Simulation summary

We ran PBEsol on rescaled r2SCAN geometries on a self-supporting film (orientation (001), thickness 0.57 nm) of tantalum phosphide (I4₁md, tetragonal) (non-symmetric slab, 4 layers of atoms, tantalum-terminated upper face decorated with ordered chlorine adatoms (9 nm⁻²), at 300 K, current parallel to the more resistive <100> axis in the film plane) (remark: not checked against measurements) and found that its conductance per unit width in the ballistic limit is 3.01 G₀/nm, its conductance per unit cross-section in the ballistic limit is 0.412 ×10¹⁵ S/m², its per-area ballistic conductance ratio (G/A)/(G/A)_bulk is 8.09 and its fraction of bulk conductivity at the same constant scattering time is 4.42.

We ran PBEsol + non-self-consistent spin-orbit coupling on rescaled r2SCAN geometries on a self-supporting film (orientation (101̄0), thickness 1.62 nm) of niobium disilicide (P6₂22, hexagonal) ([12̄10] transport at 300 K, 23-atomic-layer slab with two Si-terminated surfaces, each cleaved 0.66 Å above the underlying Si layer) (remark: not checked against measurements) and found that its conductance per unit width in the ballistic limit is 4.55 G₀/nm, its conductance per unit cross-section in the ballistic limit is 0.219 ×10¹⁵ S/m², its per-area ballistic conductance ratio (G/A)/(G/A)_bulk is 0.607 and its fraction of bulk conductivity at the same constant scattering time is 0.336.